- monoclinic Rb2KUTe4 [P2/m]: r²SCAN+rVV10 occupied U 5f band centre relative to the VBM -0.86 eV, tellurium 5s occupation number per atom 1.7, occupied Te 5s band centre relative to the VBM -9.86 eV, tellurium 5p occupation number per atom 4.7, occupied Te 5p band centre relative to the VBM -1.40 eV
- orthorhombic Sr3Pt2Bi3 [Cmcm]: r²SCAN+rVV10 atomic volume 28 Å^3/atom
- tetragonal GePoO4 [I41/amd]: r²SCAN average volume of germanium atoms by Bader partitioning 8.2 Å^3, average volume of polonium atoms by Bader partitioning 14.1 Å^3, average volume of oxygen atoms by Bader partitioning 14.4 Å^3
- tetragonal Zr3Ni2 [P4/mbm]: r²SCAN plasma frequency ωp 2.92 eV, r.m.s. Fermi speed 2.45 ×10⁵ m/s, product of resistivity and mean free path 15.0 ×10⁻¹⁶ Ω m², minimum plasma frequency 2.26 eV, highest plasma frequency ωp in any direction 3.91 eV, resistivity–mean free path product along the best axis 8.34 ×10⁻¹⁶ Ω m²